At the rev-vdW-DF2 level, P substituting for one Rh atom at a depth of 4.0 Å in Rh(110) shows a P height above the topmost atoms of the clean surface of -4.15 angstrom, a displacement Δr of P from its nominal lattice site of 0.22 angstrom, a distance between P and the closest Rh atom of 2.47 angstrom, a P Bader charge of 0.04 e and a max. host atom displacement of 0.07 angstrom.
At the rev-vdW-DF2 level, P substituting for one Mo atom at a depth of 4.4 Å in Mo(110) shows a P height above the topmost atoms of the clean surface of -4.52 angstrom, a displacement Δr of P from its nominal lattice site of 0.15 angstrom, a distance between P and the closest Mo atom of 2.61 angstrom, a P Bader charge of -0.85 e and a max. host atom displacement of 0.08 angstrom.
At the rev-vdW-DF2 level, subsurface phosphorus occupying an interstitial position in Si-terminated CoSi2(111) (P areal density 2.0 nm⁻², energetically preferred site in the top 2.58 Å of the solid) (remark: metastable, as a structure with a displaced host atom lies over 1 eV lower) shows a P height above the topmost atoms of the clean surface of -1.93 angstrom, a distance between P and the closest Si atom of 2.18 angstrom, a distance between P and the closest Co atom of 2.26 angstrom and a P Bader charge of -0.89 e.